First-principles data

At the r2SCAN meta-GGA level, the (001) surface of BaSc3Te6 [C2/m] shows a vacuum work function of 3.16 eV. At the r2SCAN meta-GGA level, the (100) surface of BePt5Rh2TiSi [I4mm, No. 107] shows a vacuum work function of 5.01 eV. At the DFT (PBEsol) level, the (11-22) surface of Ir3Hf5B [P63/mcm, No. 193] shows a vacuum work function of 4.00 eV. At the r2SCAN meta-GGA level, the (10-10) surface of InY3CN [P63mc, No. 186] shows a vacuum work function of 3.00 eV. According to r2SCAN meta-GGA, the (501) surface of Pt5Zn4Ga [Pmmm] has a vacuum work function of 4.98 eV. According to r2SCAN meta-GGA, the (11-22) surface of WC-type VN has a vacuum work function of 3.28 eV. In the lab, VN (Fm-3m) shows a work function of 3.56 eV. According to r2SCAN meta-GGA, the (110) surface of MnLiN2 [I-42d, No. 122] has a vacuum work function of 4.34 eV. At the r2SCAN meta-GGA level, the (10-14) surface of BiSc2S [R-3m, No. 166] shows a vacuum work function of 3.60 eV. According to r2SCAN meta-GGA, the (01-12) surface of Pb3In4Hg2 [P-3m1, No. 164] has a vacuum work function of 3.90 eV. At the r2SCAN+rVV10 level, the (210) surface of SnGeSbP [P4mm, No. 99] shows a vacuum work function of 4.70 eV. According to r2SCAN meta-GGA, the (11-22) surface of ZrTi2 [P6/mmm] has a vacuum work function of 3.71 eV. According to r2SCAN meta-GGA, the (10-1) surface of OsGe2 [C2/m, No. 12] has a vacuum work function of 4.68 eV. At the r2SCAN meta-GGA level, the (21-30) surface of Ta2Ni3Si [P63/mmc] shows a vacuum work function of 4.39 eV. At the r2SCAN meta-GGA level, the (101) surface of Pd2B [Pnnm] shows a vacuum work function of 5.10 eV. According to r2SCAN meta-GGA, the (11-22) surface of Nb4CAs3 [P63/mmc] has a vacuum work function of 4.19 eV. At the r2SCAN+rVV10 level, the (11-22) surface of SnAg2 [P-3m1, No. 164] shows a vacuum work function of 4.24 eV. At the r2SCAN meta-GGA level, the (20-21) surface of Mn3Pt [P63/mmc] shows a vacuum work function of 4.37 eV. At the r2SCAN meta-GGA level, the (221) surface of IrMo3 [Pm-3n, No. 223] shows a vacuum work function of 4.33 eV. At the r2SCAN meta-GGA level, the (011) surface of Sc4SiTe3 [P2/c, No. 13] shows a vacuum work function of 3.39 eV. At the r2SCAN meta-GGA level, the (0001) surface of Mg2Ir3Si [P63/mmc] shows a vacuum work function of 3.72 eV. At the r2SCAN+rVV10 level, the (001) surface of BiNdTe [P4/nmm, No. 129] shows a vacuum work function of 5.40 eV. According to r2SCAN+rVV10, the (0001) surface of BiSnIn [P63/mmc, No. 194] has a vacuum work function of 4.15 eV. At the r2SCAN meta-GGA level, the (051) surface of CoNi2Si6 [Immm] (no spin) shows a vacuum work function of 4.95 eV. At the r2SCAN meta-GGA level, the (10-13) surface of AlTiOs2 [P63/mmc, No. 194] shows a vacuum work function of 4.63 eV. According to r2SCAN meta-GGA, the (01-18) surface of Al3Si2 [R-3m, No. 166] has a vacuum work function of 4.11 eV. According to DFT (PBEsol), the (116) surface of Ga4CuSc [I4/mmm, No. 139] has a vacuum work function of 4.30 eV. At the r2SCAN meta-GGA level, the (011) surface of V2C [Pnma] shows a vacuum work function of 4.16 eV. At the r2SCAN meta-GGA level, the (221) surface of Cd3Mg [Pm-3m, No. 221] shows a vacuum work function of 4.00 eV. According to r2SCAN meta-GGA, the (112) surface of V2NbSi [P42/mmc, No. 131] has a vacuum work function of 3.79 eV. According to r2SCAN meta-GGA, the (150) surface of LaSiSb [Cmcm, No. 63] has a vacuum work function of 3.72 eV. According to r2SCAN meta-GGA, the (10-11) surface of MnB4 [P63/mmc, No. 194] has a vacuum work function of 4.96 eV. According to DFT (PBEsol), the (10-12) surface of Zr4AlN3 [P63/mmc, No. 194] has a vacuum work function of 3.11 eV.